Simulation summary

zinc blende Al0.75Sc0.25N with Ca on 2.08% of the cation sites and O on 2.08% of the anion sites, stress-free, one quasi-random Al35Sc12CaN47O cell
functional: r2SCAN+rVV10
average effective coordination number of Al: 4.0
average bond length of Al: 1.907 Å
average effective coordination number of Sc: 4.0
average bond length of Sc: 2.065 Å
average effective coordination number of Ca: 4.0
average bond length of Ca: 2.214 Å

t-phase HfO2 (space group P42/nmc) with 9.38 cation% Al and 9.38 cation% V, stress-free, one quasi-random Hf26Al3V3O64 cell
functional: r2SCAN+rVV10
remark: the tetragonal cell is distorted, and is tetragonal only on average
average effective coordination number of Al: 4.0
average bond length of Al: 1.812 Å
average effective coordination number of Hf: 6.3
average bond length of Hf: 2.113 Å
average effective coordination number of V: 4.6
average bond length of V: 1.796 Å

rock-salt AlN co-doped with 8.33 at.% Zn and 8.33 at.% Sn (cation basis), stress-free, one quasi-random Al40Zn4Sn4N48 cell
functional: r2SCAN+rVV10
average effective coordination number of Al: 5.9
average bond length of Al: 2.037 Å
average effective coordination number of Sn: 6.0
average bond length of Sn: 2.120 Å
average effective coordination number of Zn: 5.8
average bond length of Zn: 2.137 Å

wurtzite AlN alloyed with Ga and Gd at 4.17% and 4.17% of the cation sites, respectively, stress-free, one quasi-random Al44Ga2Gd2N48 cell
functional: r2SCAN+rVV10
average effective coordination number of Al: 4.0
average bond length of Al: 1.895 Å
average effective coordination number of Ga: 4.0
average bond length of Ga: 1.950 Å
average effective coordination number of Gd: 4.0
average bond length of Gd: 2.203 Å